First-principles data

r2SCAN+SOC predicts that a V_Zr (q = 0) center (8-fold site) in tetragonal ScZr3Sn2 (space group P-4m2) (24-atom supercell, referenced to the pure elements) has a formation enthalpy of 1.1 eV.